DFT results

Crystal, Space group, Case, Functional, Result
La₂SnO₅ (lanthanum tin oxide), "Pnma, No. 62", -, DFT (r2SCAN), average surface energy of the equilibrium crystal shape 0.911 J m⁻²; area fraction of the dominant facet family in the Wulff shape 52 %; equilibrium morphology flatness 1.2; equilibrium crystal shape (ECS) elongation 1.22; Wulff shape sphericity Ψ 0.88; nanoparticle formation energy (size 5 nm) -2.910 eV/atom
UMg2Rh5, I4/mmm, face: (0 0 1), DFT (r2SCAN), average surface energy of the equilibrium crystal shape 1.82 J m⁻²; area fraction of the dominant facet family in the Wulff shape 27 %; equilibrium morphology flatness 1.04; equilibrium crystal shape (ECS) elongation 1; Wulff shape sphericity Ψ 0.97; nanoparticle formation energy (size 5 nm) -0.390 eV/atom
NbS₃-I, -, -, r²SCAN+rVV10, average surface energy of the equilibrium crystal shape 0.34 J m⁻²; area fraction of the dominant facet family in the Wulff shape 58 %; equilibrium morphology flatness 2.62; equilibrium crystal shape (ECS) elongation 1.79; Wulff shape sphericity Ψ 0.68; nanoparticle formation energy (size 5 nm) -0.882 eV/atom
Zr₃C₂ (zirconium carbide), "R3̄m, No. 166", -, DFT (PBEsol), average surface energy of the equilibrium crystal shape 1.92 J m⁻²; area fraction of the dominant facet family in the Wulff shape 39 %; equilibrium morphology flatness 1.454; equilibrium crystal shape (ECS) elongation 1; Wulff shape sphericity Ψ 0.87; nanoparticle formation energy (size 5 nm) -0.538 eV/atom
Sc₃GeSe₂, "Fddd, No. 70", -, r²SCAN+rVV10, average surface energy of the equilibrium crystal shape 0.827 J m⁻²; area fraction of the dominant facet family in the Wulff shape 67 %; equilibrium morphology flatness 1; equilibrium crystal shape (ECS) elongation 1; nanoparticle formation energy (size 5 nm) -1.470 eV/atom
Ca3SO6, R-3, -, DFT (r2SCAN), average surface energy of the equilibrium crystal shape 0.69 J m⁻²; area fraction of the dominant facet family in the Wulff shape 59 %; equilibrium morphology flatness 1; equilibrium crystal shape (ECS) elongation 1.35; Wulff shape sphericity Ψ 0.91; nanoparticle formation energy (size 5 nm) -2.353 eV/atom
Nb₂Se₃ (niobium selenide), "P2₁/m, No. 11", -, DFT (r2SCAN), average surface energy of the equilibrium crystal shape 0.30 J m⁻²; area fraction of the dominant facet family in the Wulff shape 66 %; equilibrium morphology flatness 3.83; equilibrium crystal shape (ECS) elongation 1.02; Wulff shape sphericity Ψ 0.65; nanoparticle formation energy (size 5 nm) -0.929 eV/atom
Sr₂Au₆Si₃ (strontium gold silicide), "R3̄c, No. 167", -, DFT (r2SCAN), average surface energy of the equilibrium crystal shape 0.67 J m⁻²; area fraction of the dominant facet family in the Wulff shape 53 %; equilibrium morphology flatness 1.023; equilibrium crystal shape (ECS) elongation 1; Wulff shape sphericity Ψ 0.93; nanoparticle formation energy (size 5 nm) -0.362 eV/atom
Cd4ZnTe5, I-4, -, r²SCAN+rVV10, average surface energy of the equilibrium crystal shape 0.38 J m⁻²; area fraction of the dominant facet family in the Wulff shape 67 %; equilibrium morphology flatness 1; equilibrium crystal shape (ECS) elongation 1; Wulff shape sphericity Ψ 0.905; nanoparticle formation energy (size 5 nm) -0.412 eV/atom
Tl₃LaO₆ (thallium lanthanum oxide), "Ia3̄, No. 206", -, DFT (r2SCAN), average surface energy of the equilibrium crystal shape 0.57 J m⁻²; area fraction of the dominant facet family in the Wulff shape 100 %; equilibrium morphology flatness 1; equilibrium crystal shape (ECS) elongation 1; nanoparticle formation energy (size 5 nm) -1.367 eV/atom
ScTiP (scandium titanium phosphide), "Pnma, No. 62", -, r²SCAN+rVV10, average surface energy of the equilibrium crystal shape 1.85 J m⁻²; area fraction of the dominant facet family in the Wulff shape 31 %; equilibrium morphology flatness 1.064; equilibrium crystal shape (ECS) elongation 1; Wulff shape sphericity Ψ 0.96; nanoparticle formation energy (size 5 nm) -1.001 eV/atom
Ag2CdSiSeS3, Pmn21, -, r²SCAN+rVV10, average surface energy of the equilibrium crystal shape 0.46 J m⁻²; equilibrium morphology flatness 1.367